{"compound": "CaNiF6", "space_group": "R-3", "system": "temperature: 300", "method": "self-consistent phonons (a learned potential corrected by PBEsol, on DFT's structure as the potential relaxed it when warm)", "T_min for dynamical stability (SCPH, PBEsol-corrected MLIP) [K]": 0.0}